First-principles data

Within r2SCAN+rVV10, tetragonal Sr$_{3}$Al$_{2}$O$_{6}$ (I4/mmm, #139) is found to have an elongation of the equilibrium crystal habit of 1, a flatness of the equilibrium crystal shape of 1.24, a largest {hkl} Wulff area fraction of 37 %, a mean surface energy of the equilibrium morphology of 1.10 J/m^2, a formation energy of a 5 nm nanoparticle of -3.118 eV per atom and a sphericity Ψ of the equilibrium particle shape of 0.891.
monoclinic SrSc$_{4}$Si$_{5}$O$_{17}$ (P2$_{1}$/m, #11) was studied in r2SCAN+rVV10, where its elongation of the equilibrium crystal habit equals 1.23, its flatness of the equilibrium crystal shape equals 1.13, its largest {hkl} Wulff area fraction equals 24 %, its mean surface energy of the equilibrium morphology equals 1.58 J/m^2, its formation energy of a 5 nm nanoparticle equals -3.310 eV per atom and its sphericity Ψ of the equilibrium particle shape equals 0.925.
monoclinic Sc$_{6}$N$_{5}$H (C2/m, #12) was studied in r2SCAN meta-GGA, where its elongation of the equilibrium crystal habit equals 1.02, its flatness of the equilibrium crystal shape equals 1.011, its largest {hkl} Wulff area fraction equals 65 %, its mean surface energy of the equilibrium morphology equals 1.45 J/m^2, its formation energy of a 5 nm nanoparticle equals -1.764 eV per atom and its sphericity Ψ of the equilibrium particle shape equals 0.82.
Within r2SCAN meta-GGA, cubic Ba$_{3}$AlO (Pm-3m, #221) is found to have an elongation of the equilibrium crystal habit of 1, a flatness of the equilibrium crystal shape of 1, a largest {hkl} Wulff area fraction of 54 %, a mean surface energy of the equilibrium morphology of 0.464 J/m^2, a formation energy of a 5 nm nanoparticle of -1.085 eV per atom and a sphericity Ψ of the equilibrium particle shape of 0.96.
Within r2SCAN meta-GGA, orthorhombic IrCu$_{3}$ (Pnma, #62) is found to have an elongation of the equilibrium crystal habit of 1.05, a flatness of the equilibrium crystal shape of 1.03, a largest {hkl} Wulff area fraction of 22 %, a mean surface energy of the equilibrium morphology of 1.999 J/m^2, a formation energy of a 5 nm nanoparticle of 0.227 eV per atom and a sphericity Ψ of the equilibrium particle shape of 0.95.
Within r2SCAN meta-GGA, hexagonal Ta$_{3}$Se$_{4}$ (P6$_{3}$/m, #176) is found to have an elongation of the equilibrium crystal habit of 1.32, a flatness of the equilibrium crystal shape of 1, a largest {hkl} Wulff area fraction of 47 %, a mean surface energy of the equilibrium morphology of 0.68 J/m^2, a formation energy of a 5 nm nanoparticle of -0.721 eV per atom and a sphericity Ψ of the equilibrium particle shape of 0.93.
Within r2SCAN meta-GGA, Mg2Ru5B4 (Pbam) is found to have an elongation of the equilibrium crystal habit of 1.14, a flatness of the equilibrium crystal shape of 1.13, a largest {hkl} Wulff area fraction of 24 %, a mean surface energy of the equilibrium morphology of 2.447 J/m^2, a formation energy of a 5 nm nanoparticle of -0.169 eV per atom and a sphericity Ψ of the equilibrium particle shape of 0.95.
tetragonal CdZnSe$_{2}$ (P-4m2, #115) was studied in r2SCAN+rVV10, where its elongation of the equilibrium crystal habit equals 1, its flatness of the equilibrium crystal shape equals 1.02, its largest {hkl} Wulff area fraction equals 67 %, its mean surface energy of the equilibrium morphology equals 0.502 J/m^2, its formation energy of a 5 nm nanoparticle equals -0.659 eV per atom and its sphericity Ψ of the equilibrium particle shape equals 0.91.
C40 NbSi$_{2}$ (P6$_{2}$22, #180) was studied in r2SCAN meta-GGA, where its elongation of the equilibrium crystal habit equals 1.09, its flatness of the equilibrium crystal shape equals 1, its mean surface energy of the equilibrium morphology equals 2.01 J/m^2, its formation energy of a 5 nm nanoparticle equals -0.306 eV per atom and its sphericity Ψ of the equilibrium particle shape equals 0.95.
MnZn8 (I4/mmm) was studied in r2SCAN meta-GGA, where its elongation of the equilibrium crystal habit equals 1.02, its flatness of the equilibrium crystal shape equals 1, its largest {hkl} Wulff area fraction equals 90 %, its mean surface energy of the equilibrium morphology equals 0.73 J/m^2, its formation energy of a 5 nm nanoparticle equals 0.068 eV per atom and its sphericity Ψ of the equilibrium particle shape equals 0.87.
hexagonal Hf$_{3}$Pd$_{2}$PtGa$_{3}$ (P-6, #174) was studied in r2SCAN meta-GGA, where its elongation of the equilibrium crystal habit equals 1, its flatness of the equilibrium crystal shape equals 1.07, its mean surface energy of the equilibrium morphology equals 1.80 J/m^2, its formation energy of a 5 nm nanoparticle equals -0.617 eV per atom and its sphericity Ψ of the equilibrium particle shape equals 0.96.
Within r2SCAN+rVV10, orthorhombic La$_{3}$ZnO (Imma, #74) is found to have an elongation of the equilibrium crystal habit of 1.04, a flatness of the equilibrium crystal shape of 1.01, a largest {hkl} Wulff area fraction of 18 %, a mean surface energy of the equilibrium morphology of 1.094 J/m^2, a formation energy of a 5 nm nanoparticle of -1.168 eV per atom and a sphericity Ψ of the equilibrium particle shape of 0.97.
orthorhombic LiNb$_{2}$O$_{5}$ (Cmcm, #63) was studied in r2SCAN meta-GGA, where its elongation of the equilibrium crystal habit equals 1.07, its flatness of the equilibrium crystal shape equals 1.04, its largest {hkl} Wulff area fraction equals 23 %, its mean surface energy of the equilibrium morphology equals 0.90 J/m^2, its formation energy of a 5 nm nanoparticle equals -2.662 eV per atom and its sphericity Ψ of the equilibrium particle shape equals 0.95.
Sc6Sn2O (P-3m1) was studied in r2SCAN+rVV10, where its elongation of the equilibrium crystal habit equals 1.03, its flatness of the equilibrium crystal shape equals 1, its largest {hkl} Wulff area fraction equals 27 %, its mean surface energy of the equilibrium morphology equals 1.31 J/m^2, its formation energy of a 5 nm nanoparticle equals -0.992 eV per atom and its sphericity Ψ of the equilibrium particle shape equals 0.94.
tetragonal ScTi$_{2}$PtN (I4/mcm, #140) was studied in r2SCAN meta-GGA, where its elongation of the equilibrium crystal habit equals 1, its flatness of the equilibrium crystal shape equals 1.008, its largest {hkl} Wulff area fraction equals 28 %, its mean surface energy of the equilibrium morphology equals 2.24 J/m^2, its formation energy of a 5 nm nanoparticle equals -1.185 eV per atom and its sphericity Ψ of the equilibrium particle shape equals 0.95.
Within r2SCAN meta-GGA, monoclinic Mg$_{2}$WN$_{3}$ (C2/c, #15) is found to have an elongation of the equilibrium crystal habit of 1.13, a flatness of the equilibrium crystal shape of 1.57, a largest {hkl} Wulff area fraction of 41 %, a mean surface energy of the equilibrium morphology of 1.205 J/m^2, a formation energy of a 5 nm nanoparticle of -0.815 eV per atom and a sphericity Ψ of the equilibrium particle shape of 0.86.
Within r2SCAN+rVV10, Tb2FeSi2 (C2/m) is found to have an elongation of the equilibrium crystal habit of 1.18, a flatness of the equilibrium crystal shape of 1.164, a largest {hkl} Wulff area fraction of 25 %, a mean surface energy of the equilibrium morphology of 1.51 J/m^2, a formation energy of a 5 nm nanoparticle of -0.480 eV per atom and a sphericity Ψ of the equilibrium particle shape of 0.92.
orthorhombic AgAsS (Pnma, #62) was studied in r2SCAN meta-GGA, where its elongation of the equilibrium crystal habit equals 1.05, its flatness of the equilibrium crystal shape equals 1.164, its largest {hkl} Wulff area fraction equals 30 %, its mean surface energy of the equilibrium morphology equals 0.36 J/m^2 and its formation energy of a 5 nm nanoparticle equals -0.051 eV per atom.
orthorhombic Ti$_{4}$SiN$_{2}$ (Cmcm, #63) was studied in r2SCAN meta-GGA, where its elongation of the equilibrium crystal habit equals 1.24, its flatness of the equilibrium crystal shape equals 1.012, its largest {hkl} Wulff area fraction equals 56 %, its mean surface energy of the equilibrium morphology equals 1.95 J/m^2, its formation energy of a 5 nm nanoparticle equals -1.234 eV per atom and its sphericity Ψ of the equilibrium particle shape equals 0.89.
Within r2SCAN meta-GGA, Hf3Cu2Ge3 (Cmcm) is found to have an elongation of the equilibrium crystal habit of 1.01, a flatness of the equilibrium crystal shape of 1.08, a largest {hkl} Wulff area fraction of 33.1 %, a mean surface energy of the equilibrium morphology of 1.61 J/m^2, a formation energy of a 5 nm nanoparticle of -0.347 eV per atom and a sphericity Ψ of the equilibrium particle shape of 0.93.
Within r2SCAN+rVV10, orthorhombic Sr$_{2}$CuSn$_{6}$ (Amm2, #38) is found to have an elongation of the equilibrium crystal habit of 1.08, a flatness of the equilibrium crystal shape of 1.032, a largest {hkl} Wulff area fraction of 25 %, a mean surface energy of the equilibrium morphology of 0.71 J/m^2, a formation energy of a 5 nm nanoparticle of -0.245 eV per atom and a sphericity Ψ of the equilibrium particle shape of 0.94.
Within r2SCAN+rVV10, tetragonal Cu$_{2}$InGaTe$_{4}$ (I-4, #82) is found to have an elongation of the equilibrium crystal habit of 1.12, a flatness of the equilibrium crystal shape of 1, a largest {hkl} Wulff area fraction of 51 %, a mean surface energy of the equilibrium morphology of 0.51 J/m^2, a formation energy of a 5 nm nanoparticle of -0.205 eV per atom and a sphericity Ψ of the equilibrium particle shape of 0.92.
Within r2SCAN+U, rhombohedral La$_{2}$MgMnO$_{6}$ (R-3, #148) is found to have an elongation of the equilibrium crystal habit of 1, a flatness of the equilibrium crystal shape of 1.02, a largest {hkl} Wulff area fraction of 46 %, a mean surface energy of the equilibrium morphology of 1.35 J/m^2, a formation energy of a 5 nm nanoparticle of -3.075 eV per atom and a sphericity Ψ of the equilibrium particle shape of 0.921.
Within r2SCAN meta-GGA, CdSb-type ZnAs (remark: with most of the surface rearranged) is found to have an elongation of the equilibrium crystal habit of 1.08, a flatness of the equilibrium crystal shape of 1.06, a largest {hkl} Wulff area fraction of 60 %, a mean surface energy of the equilibrium morphology of 0.546 J/m^2, a formation energy of a 5 nm nanoparticle of -0.112 eV per atom and a sphericity Ψ of the equilibrium particle shape of 0.92.